Simulation summary

Q: What does optB86b-vdW+U give for calcium nickel oxide (CaNi4O8) (space group R-3m) (+1.5% biaxial strain parallel to (0001))?
A: The largest atomic spin magnetic moment is 1.785 μ_B.

Task: estimate the HISS+SOC result for CuHg2GaTeS3 (space group P1).
Answer: calculated minimum vertical band gap 1.289 eV

Task: estimate the HSE06 hybrid DFT result for lithium bismuth hydride (LiBiH6) (space group P312).
Answer: C44 13.10 GPa, ν (Hill average) 0.224, polycrystalline P-wave velocity 2.776 km s⁻¹, transverse wave speed cT in a polycrystalline solid 1.655 km s⁻¹ and θD from the mean sound velocity 247.0 K

Q: What does LMBJ give for RbBiSTe (space group R3m)?
A: The calculated bandgap energy is 1.91 eV.